With r2SCAN+rVV10, we obtain for an m-ZrO$_{2}$ (111) slab in vacuum (P21/c, 6 cation layers) (bare, doped with 2 La for Zr and 1 O vacancy per 49 Å² cell, dopants in the middle layers) (remark: not checked against measurements) a reaction energy for La doping that consumes hexagonal La$_{2}$O$_{3}$ and yields monoclinic ZrO$_{2}$ of 0.764 eV per La and an absolute difference in vacuum-level step between the doped and undoped films of 0.46 eV.
Calculations on an m-Hf$_{0.5}$Zr$_{0.5}$O$_{2}$ ($\bar{1}$11) slab in vacuum (P21/c, 6 cation layers) (Hf and Zr in alternate planes, bare, doped with 1 La for Hf and 1 F for O per 44 Å² cell, dopants in the second cation layer) with r2SCAN on r2SCAN+rVV10 geometries (remark: not checked against measurements) yield a solution energy of La taking up hexagonal La$_{2}$O$_{3}$ and HF and giving off monoclinic HfO$_{2}$ and H$_{2}$O of 0.114 eV per La and a doping-induced change in the vacuum level difference (dopant-side surface minus opposite surface) of 0.48 eV.